With MS-PBEl, we obtain for dimanganese phosphide (space group I4/mcm) (+1.2% shear deformation between [001] and [110]) a density of states within about 0.2 eV of the Fermi energy of 1.000 states/eV per atom, an elastic strain energy of 0.734 meV/atom and a τ_shear of 1.774 GPa.